Computed values

DFT-HSE06 gives F incorporated on the O sublattice (site 3 of 3) in Sc3NO3 (space group P2_1/m, no. 11) (1 out of 12) (remark: doubtful: it includes the strain energy of another functional's geometry) a ΔE_sub of 0.85 eV.
r²SCAN+rVV10 gives a neutral In antisite on the Hf site (site 1 of 2) in Hf2InCuO6 (space group R3, no. 146) (40-atom supercell) a largest local magnetic moment (spin contribution) of 0.226 μ_B.